Computed values

amorphous As35Sb20Ge15Te30 by r2SCAN with HSE06's shift (remark: a learned potential made the glass; this method failed a lab check: Tauc gap, between like materials) => calculated E_Tauc 0.633 eV
non-crystalline Si0.69La0.21Al0.1OxNy (N/(N+O) = 0.5) by r2SCAN with HSE06's shift (remark: a learned potential made the glass) => refractive index n at λ = 633 nm 1.896
non-crystalline P5Se85Te10 by r2SCAN with HSE06's shift (remark: a learned potential made the glass; this method failed a lab check: Tauc gap, between like materials) => calculated E_Tauc 1.30 eV
non-crystalline In2O3/MgO-doped ZnO (11.1 mol% In2O3 and 11.1 mol% MgO) by r2SCAN with HSE06's shift (remark: a learned potential made the glass) => refractive index n at λ = 633 nm 2.091
non-crystalline Ge37S63 by r2SCAN with HSE06's shift (remark: a learned potential made the glass; this method failed a lab check: Tauc gap, between like materials) => calculated E_Tauc 2.31 eV
non-crystalline B2O3/Na2O-doped SiO2 (14.2 mol% B2O3 and 9.3 mol% Na2O) by r2SCAN with HSE06's shift (remark: a learned potential made the glass) => calculated E_Tauc 7.22 eV, refractive index n at λ = 633 nm 1.475
non-crystalline SiOxNy (N/(N+O) = 0.26) by DFT (r2SCAN) (remark: a learned potential made the glass) => static k value 4.79
non-crystalline Si0.72Al0.28OxNy (N/(N+O) = 0.65) by DFT (r2SCAN) (remark: a learned potential made the glass) => static k value 7.77
non-crystalline Si0.86B0.14OxNy (N/(N+O) = 0.86) by r2SCAN with HSE06's shift (remark: a learned potential made the glass) => calculated E_Tauc 4.39 eV, refractive index n at λ = 633 nm 1.966
amorphous La44Ca30Ti26 by DFT (r2SCAN) (remark: a learned potential made the glass) => mass density 4.217 g/cm³, mean coordination 12.0, mean bond length 3.591 angstrom, formation energy relative to the pure elements 0.211 eV per atom
amorphous Ag24Ge24S52 by r2SCAN+rVV10 (remark: a learned potential made the glass) => mass density 4.517 g/cm³, E 33.2 GPa, mean coordination 3.73, mean bond length 2.465 angstrom, formation energy relative to the pure elements -0.216 eV per atom
non-crystalline Si0.71Al0.23B0.06OxNy (N/(N+O) = 0.6) by r2SCAN with HSE06's shift (remark: a learned potential made the glass) => calculated E_Tauc 4.98 eV, refractive index n at λ = 633 nm 1.855
non-crystalline Ti0.67Si0.33O2 by r2SCAN+rVV10 (remark: a learned potential made the glass) => mass density 3.297 g/cm³, E 86.7 GPa, mean number of nearest neighbours around a cation 4.85, mean bond length 1.828 angstrom, formation energy relative to the pure elements -3.16 eV per atom
amorphous Hf90Al5Si5 oxynitride with 50% N by DFT (r2SCAN) (remark: a learned potential made the glass) => static k value 24.2
amorphous Al39Hf37Zr24 oxide by r2SCAN with HSE06's shift (remark: a learned potential made the glass) => calculated E_Tauc 5.41 eV, refractive index n at λ = 633 nm 2.000
amorphous B68Y17Si15 oxide by r2SCAN+rVV10 (remark: a learned potential made the glass) => mass density 2.802 g/cm³, E 58.7 GPa, mean number of nearest neighbours around a cation 3.89, mean bond length 1.708 angstrom, formation energy relative to the pure elements -2.84 eV per atom